Computed values

ScUS3 [Cmcm], at 600 K | r²SCAN | lattice thermal conductivity within one 100 nm grain (a): 2.4 W/(m K) | lattice thermal conductivity within one 100 nm grain (b): 0.84 W/(m K) | lattice thermal conductivity within one 100 nm grain (c): 1.7 W/(m K)
Be2La2O5 [C2/c, monoclinic] | HSE06 | electronic permittivity: 4.01 | refractive index: 2.00 | birefringence: 0.073 | reflectance below the gap: 0.111 | electronic polarisability: 12.3 Å³ per formula unit
Ag2AsPSe4 [P1, triclinic], hole-type charge carriers | HSE06+SOC | highest power factor over relaxation time (300 K): 22 ×10¹⁰ W/(m K² s) | highest power factor over relaxation time (600 K): 45 ×10¹⁰ W/(m K² s) | highest power factor over relaxation time (900 K): 59 ×10¹⁰ W/(m K² s)
BaCo(CO3)F2 [P63] | r²SCAN+U and HSE06 | highest polar longitudinal frequency: 1545 cm-1